First-principles data

Within SCAN, Fe3CoAu2 (P3m1, no. 156) is found to have a magnetic moment per atom of 1.78 μB/atom.